| compound | case | functional | remark | result |
|---|---|---|---|---|
| gaseous SnH | name: tin monohydride | G0W0@ωB97X-D3(BJ)//ωB97X-D3(BJ) | not checked against measurements | ionisation energy of occupied level 1, counted from the highest, degenerate levels grouped 7.2 eV; ionisation energy of occupied level 2, counted from the highest, degenerate levels grouped 9.5 eV; ionisation energy of occupied level 3, counted from the highest, degenerate levels grouped 9.8 eV; ionisation energy of occupied level 4, counted from the highest, degenerate levels grouped 14.6 eV; ionisation energy of occupied level 5, counted from the highest, degenerate levels grouped 15.3 eV |
| gaseous Ga(SiCl3)Cl2 | name: dichloro(trichlorosilyl)gallium | G0W0@ωB97X-D3(BJ)//ωB97X-D3(BJ) | - | ionisation energy of occupied level 1, counted from the highest, degenerate levels grouped 10.8 eV |
| gaseous TiCl3(NH3) | name: amminetrichlorotitanium | G0W0@ωB97X-D3(BJ)//ωB97X-D3(BJ) | not checked against measurements | ionisation energy of occupied level 1, counted from the highest, degenerate levels grouped 8.1 eV; ionisation energy of occupied level 2, counted from the highest, degenerate levels grouped 11.1 eV; ionisation energy of occupied level 3, counted from the highest, degenerate levels grouped 11.5 eV; ionisation energy of occupied level 4, counted from the highest, degenerate levels grouped 11.7 eV; ionisation energy of occupied level 5, counted from the highest, degenerate levels grouped 11.7 eV; ionisation energy of occupied level 6, counted from the highest, degenerate levels grouped 11.9 eV |
| gaseous Ni(PH3) | name: (phosphine)nickel | G0W0@ωB97X-D3(BJ)//ωB97X-D3(BJ) | not checked against measurements | ionisation energy of occupied level 1, counted from the highest, degenerate levels grouped 6.1 eV; ionisation energy of occupied level 2, counted from the highest, degenerate levels grouped 6.2 eV; ionisation energy of occupied level 3, counted from the highest, degenerate levels grouped 6.6 eV; ionisation energy of occupied level 4, counted from the highest, degenerate levels grouped 11.5 eV; ionisation energy of occupied level 5, counted from the highest, degenerate levels grouped 13.7 eV; ionisation energy of occupied level 6, counted from the highest, degenerate levels grouped 21.0 eV |
| gaseous OsF | name: osmium monofluoride | G0W0@ωB97X-D3(BJ)//ωB97X-D3(BJ) | not checked against measurements | ionisation energy of occupied level 1, counted from the highest, degenerate levels grouped 8.1 eV; ionisation energy of occupied level 2, counted from the highest, degenerate levels grouped 8.4 eV; ionisation energy of occupied level 3, counted from the highest, degenerate levels grouped 9.5 eV; ionisation energy of occupied level 4, counted from the highest, degenerate levels grouped 9.9 eV; ionisation energy of occupied level 5, counted from the highest, degenerate levels grouped 10.5 eV; ionisation energy of occupied level 6, counted from the highest, degenerate levels grouped 10.5 eV |
| gaseous BH(OH)2 | name: dihydroxyborane | G0W0@ωB97X-D3(BJ)//ωB97X-D3(BJ) | - | ionisation energy of occupied level 1, counted from the highest, degenerate levels grouped 12.5 eV; ionisation energy of occupied level 2, counted from the highest, degenerate levels grouped 12.9 eV; ionisation energy of occupied level 3, counted from the highest, degenerate levels grouped 14.0 eV; ionisation energy of occupied level 4, counted from the highest, degenerate levels grouped 14.4 eV; ionisation energy of occupied level 5, counted from the highest, degenerate levels grouped 15.9 eV; ionisation energy of occupied level 6, counted from the highest, degenerate levels grouped 18.9 eV |
| gaseous LaCl2(OMe) | name: dichloro(methoxo)lanthanum | G0W0@ωB97X-D3(BJ)//ωB97X-D3(BJ) | not checked against measurements | ionisation energy of occupied level 1, counted from the highest, degenerate levels grouped 10.5 eV; ionisation energy of occupied level 2, counted from the highest, degenerate levels grouped 10.7 eV; ionisation energy of occupied level 3, counted from the highest, degenerate levels grouped 11.0 eV; ionisation energy of occupied level 4, counted from the highest, degenerate levels grouped 11.2 eV; ionisation energy of occupied level 5, counted from the highest, degenerate levels grouped 11.3 eV; ionisation energy of occupied level 6, counted from the highest, degenerate levels grouped 11.6 eV |
| gaseous SnMeI2 | name: diiodo(methyl)tin | G0W0@ωB97X-D3(BJ)//ωB97X-D3(BJ) | not checked against measurements | ionisation energy of occupied level 1, counted from the highest, degenerate levels grouped 8.3 eV; ionisation energy of occupied level 2, counted from the highest, degenerate levels grouped 9.6 eV; ionisation energy of occupied level 3, counted from the highest, degenerate levels grouped 9.8 eV; ionisation energy of occupied level 4, counted from the highest, degenerate levels grouped 9.9 eV; ionisation energy of occupied level 5, counted from the highest, degenerate levels grouped 10.2 eV; ionisation energy of occupied level 6, counted from the highest, degenerate levels grouped 10.5 eV |
| gaseous AlMe3(OMe2) | name: (dimethyl ether)trimethylaluminium | G0W0@ωB97X-D3(BJ)//ωB97X-D3(BJ) | - | ionisation energy of occupied level 1, counted from the highest, degenerate levels grouped 9.3 eV |
| gaseous Si(NMe2) | name: (dimethylamido)silicon | G0W0@ωB97X-D3(BJ)//ωB97X-D3(BJ) | not checked against measurements | ionisation energy of occupied level 1, counted from the highest, degenerate levels grouped 6.7 eV; ionisation energy of occupied level 2, counted from the highest, degenerate levels grouped 9.7 eV; ionisation energy of occupied level 3, counted from the highest, degenerate levels grouped 10.1 eV; ionisation energy of occupied level 4, counted from the highest, degenerate levels grouped 10.8 eV; ionisation energy of occupied level 5, counted from the highest, degenerate levels grouped 13.5 eV; ionisation energy of occupied level 6, counted from the highest, degenerate levels grouped 14.0 eV |
| gaseous Co(C2Me2)(CO)(NO) | name: (2-butyne)(carbonyl)(nitrosyl)cobalt | G0W0@ωB97X-D3(BJ)//ωB97X-D3(BJ) | not checked against measurements; spin-contaminated | ionisation energy of occupied level 1, counted from the highest, degenerate levels grouped 7.9 eV; ionisation energy of occupied level 2, counted from the highest, degenerate levels grouped 8.0 eV; ionisation energy of occupied level 3, counted from the highest, degenerate levels grouped 8.2 eV; ionisation energy of occupied level 4, counted from the highest, degenerate levels grouped 8.6 eV; ionisation energy of occupied level 5, counted from the highest, degenerate levels grouped 8.7 eV; ionisation energy of occupied level 6, counted from the highest, degenerate levels grouped 8.9 eV |
| gaseous Nb(O)HEt2 | name: diethylhydridooxoniobium | G0W0@ωB97X-D3(BJ)//ωB97X-D3(BJ) | not checked against measurements | ionisation energy of occupied level 1, counted from the highest, degenerate levels grouped 9.0 eV; ionisation energy of occupied level 2, counted from the highest, degenerate levels grouped 9.6 eV; ionisation energy of occupied level 3, counted from the highest, degenerate levels grouped 10.4 eV; ionisation energy of occupied level 4, counted from the highest, degenerate levels grouped 11.9 eV; ionisation energy of occupied level 5, counted from the highest, degenerate levels grouped 12.0 eV; ionisation energy of occupied level 6, counted from the highest, degenerate levels grouped 12.9 eV |
| gaseous ZrCl2(OH) | name: dichloro(hydroxo)zirconium | G0W0@ωB97X-D3(BJ)//ωB97X-D3(BJ) | not checked against measurements | ionisation energy of occupied level 1, counted from the highest, degenerate levels grouped 7.6 eV; ionisation energy of occupied level 2, counted from the highest, degenerate levels grouped 11.8 eV; ionisation energy of occupied level 3, counted from the highest, degenerate levels grouped 12.1 eV; ionisation energy of occupied level 4, counted from the highest, degenerate levels grouped 12.3 eV; ionisation energy of occupied level 5, counted from the highest, degenerate levels grouped 13.0 eV; ionisation energy of occupied level 6, counted from the highest, degenerate levels grouped 13.1 eV |
| gaseous Os(OH) | name: hydroxoosmium | G0W0@ωB97X-D3(BJ)//ωB97X-D3(BJ) | not checked against measurements | ionisation energy of occupied level 1, counted from the highest, degenerate levels grouped 7.6 eV; ionisation energy of occupied level 2, counted from the highest, degenerate levels grouped 7.8 eV; ionisation energy of occupied level 3, counted from the highest, degenerate levels grouped 9.0 eV; ionisation energy of occupied level 4, counted from the highest, degenerate levels grouped 9.3 eV; ionisation energy of occupied level 5, counted from the highest, degenerate levels grouped 10.0 eV; ionisation energy of occupied level 6, counted from the highest, degenerate levels grouped 12.4 eV |
| gaseous SiOI2 | name: diiodooxosilicon | G0W0@ωB97X-D3(BJ)//ωB97X-D3(BJ) | - | ionisation energy of occupied level 1, counted from the highest, degenerate levels grouped 10.3 eV; ionisation energy of occupied level 2, counted from the highest, degenerate levels grouped 10.8 eV; ionisation energy of occupied level 3, counted from the highest, degenerate levels grouped 10.9 eV; ionisation energy of occupied level 4, counted from the highest, degenerate levels grouped 10.9 eV; ionisation energy of occupied level 5, counted from the highest, degenerate levels grouped 11.3 eV; ionisation energy of occupied level 6, counted from the highest, degenerate levels grouped 12.3 eV |
| gaseous TMDSO | name: 1,1,3,3-tetramethyldisiloxane | G0W0@ωB97X-D3(BJ)//ωB97X-D3(BJ) | - | ionisation energy of occupied level 1, counted from the highest, degenerate levels grouped 10.5 eV; ionisation energy of occupied level 2, counted from the highest, degenerate levels grouped 10.8 eV; ionisation energy of occupied level 3, counted from the highest, degenerate levels grouped 11.3 eV; ionisation energy of occupied level 4, counted from the highest, degenerate levels grouped 11.5 eV; ionisation energy of occupied level 5, counted from the highest, degenerate levels grouped 13.1 eV; ionisation energy of occupied level 6, counted from the highest, degenerate levels grouped 13.4 eV |
| gaseous IrOF4 | name: tetrafluorooxoiridium | G0W0@ωB97X-D3(BJ)//ωB97X-D3(BJ) | not checked against measurements | ionisation energy of occupied level 1, counted from the highest, degenerate levels grouped 11.9 eV; ionisation energy of occupied level 2, counted from the highest, degenerate levels grouped 12.2 eV; ionisation energy of occupied level 3, counted from the highest, degenerate levels grouped 12.4 eV; ionisation energy of occupied level 4, counted from the highest, degenerate levels grouped 13.9 eV; ionisation energy of occupied level 5, counted from the highest, degenerate levels grouped 14.8 eV; ionisation energy of occupied level 6, counted from the highest, degenerate levels grouped 15.0 eV |
| gaseous Ni(dmamp) | name: (1-dimethylamino-2-methyl-2-propoxo)nickel | G0W0@ωB97X-D3(BJ)//ωB97X-D3(BJ) | not checked against measurements | ionisation energy of occupied level 1, counted from the highest, degenerate levels grouped 6.6 eV; ionisation energy of occupied level 2, counted from the highest, degenerate levels grouped 6.8 eV; ionisation energy of occupied level 3, counted from the highest, degenerate levels grouped 7.2 eV; ionisation energy of occupied level 4, counted from the highest, degenerate levels grouped 7.3 eV; ionisation energy of occupied level 5, counted from the highest, degenerate levels grouped 7.5 eV; ionisation energy of occupied level 6, counted from the highest, degenerate levels grouped 7.7 eV |
| gaseous Rh(N2) | name: (dinitrogen)rhodium | G0W0@ωB97X-D3(BJ)//ωB97X-D3(BJ) | not checked against measurements | ionisation energy of occupied level 1, counted from the highest, degenerate levels grouped 7.0 eV; ionisation energy of occupied level 2, counted from the highest, degenerate levels grouped 7.7 eV; ionisation energy of occupied level 3, counted from the highest, degenerate levels grouped 8.0 eV; ionisation energy of occupied level 4, counted from the highest, degenerate levels grouped 8.3 eV; ionisation energy of occupied level 5, counted from the highest, degenerate levels grouped 8.6 eV; ionisation energy of occupied level 6, counted from the highest, degenerate levels grouped 9.3 eV |
| gaseous SeCl(SMe) | name: chloro(methanethiolato)selenium | G0W0@ωB97X-D3(BJ)//ωB97X-D3(BJ) | - | ionisation energy of occupied level 1, counted from the highest, degenerate levels grouped 9.1 eV; ionisation energy of occupied level 2, counted from the highest, degenerate levels grouped 9.9 eV; ionisation energy of occupied level 3, counted from the highest, degenerate levels grouped 11.1 eV; ionisation energy of occupied level 4, counted from the highest, degenerate levels grouped 12.2 eV; ionisation energy of occupied level 5, counted from the highest, degenerate levels grouped 12.7 eV; ionisation energy of occupied level 6, counted from the highest, degenerate levels grouped 13.3 eV |
| gaseous NiCl2(NHMe2) | name: dichloro(dimethylamine)nickel | G0W0@ωB97X-D3(BJ)//ωB97X-D3(BJ) | not checked against measurements | ionisation energy of occupied level 1, counted from the highest, degenerate levels grouped 10.1 eV; ionisation energy of occupied level 2, counted from the highest, degenerate levels grouped 10.2 eV; ionisation energy of occupied level 3, counted from the highest, degenerate levels grouped 10.5 eV; ionisation energy of occupied level 4, counted from the highest, degenerate levels grouped 10.7 eV; ionisation energy of occupied level 5, counted from the highest, degenerate levels grouped 10.9 eV; ionisation energy of occupied level 6, counted from the highest, degenerate levels grouped 11.1 eV |
| gaseous SiMe2(tBu) | name: (tert-butyl)dimethylsilicon | G0W0@ωB97X-D3(BJ)//ωB97X-D3(BJ) | not checked against measurements | ionisation energy of occupied level 1, counted from the highest, degenerate levels grouped 7.4 eV; ionisation energy of occupied level 2, counted from the highest, degenerate levels grouped 9.8 eV; ionisation energy of occupied level 3, counted from the highest, degenerate levels grouped 10.0 eV; ionisation energy of occupied level 4, counted from the highest, degenerate levels grouped 10.9 eV; ionisation energy of occupied level 5, counted from the highest, degenerate levels grouped 11.8 eV; ionisation energy of occupied level 6, counted from the highest, degenerate levels grouped 13.1 eV |
| gaseous CoCp(CO)(CNMe) | name: carbonyl(cyclopentadienyl)(methyl isocyanide)cobalt | G0W0@ωB97X-D3(BJ)//ωB97X-D3(BJ) | not checked against measurements | ionisation energy of occupied level 1, counted from the highest, degenerate levels grouped 6.4 eV; ionisation energy of occupied level 2, counted from the highest, degenerate levels grouped 6.7 eV; ionisation energy of occupied level 3, counted from the highest, degenerate levels grouped 7.3 eV; ionisation energy of occupied level 4, counted from the highest, degenerate levels grouped 8.4 eV; ionisation energy of occupied level 5, counted from the highest, degenerate levels grouped 9.0 eV; ionisation energy of occupied level 6, counted from the highest, degenerate levels grouped 9.0 eV |
| gaseous HfCl3(OiPr) | name: trichloro(isopropoxo)hafnium | G0W0@ωB97X-D3(BJ)//ωB97X-D3(BJ) | not checked against measurements | ionisation energy of occupied level 1, counted from the highest, degenerate levels grouped 11.4 eV; ionisation energy of occupied level 2, counted from the highest, degenerate levels grouped 11.7 eV; ionisation energy of occupied level 3, counted from the highest, degenerate levels grouped 12.1 eV; ionisation energy of occupied level 4, counted from the highest, degenerate levels grouped 12.3 eV; ionisation energy of occupied level 5, counted from the highest, degenerate levels grouped 12.6 eV; ionisation energy of occupied level 6, counted from the highest, degenerate levels grouped 13.0 eV |